{"formula": "bare Al(111) surface", "case": "ordered monolayer of the carboxylic acid C13H23F3O2 (R-COOH → RCOO* + ½ H2, R = 12,12,12-trifluorododecyl), 3.63 molecules/nm², 1 per cell", "xc": "optB88-vdW on rev-vdW-DF2 geometries", "remark": "not checked against measurements; noisy by about 0.05 eV", "bare-substrate work function [eV]": 4.23}
{"formula": "bare Ir(111) surface", "case": "ordered monolayer of the carboxylic acid C3H6O2 (R-COOH → RCOO* + ½ H2, R = ethyl), 4.49 molecules/nm², 2 per cell", "xc": "BEEF-vdW on rev-vdW-DF2 geometries", "remark": "not checked against measurements", "bare-substrate work function [eV]": 5.72}
{"formula": "bare Cu(110) surface", "case": "ordered monolayer of the carboxylic acid C13H26O2 (R-COOH → RCOO* + ½ H2, R = dodecyl), 5.58 molecules/nm², 1 per cell", "xc": "optB88-vdW on rev-vdW-DF2 geometries", "remark": "not checked against measurements; noisy by about 0.05 eV", "bare-substrate work function [eV]": 4.76}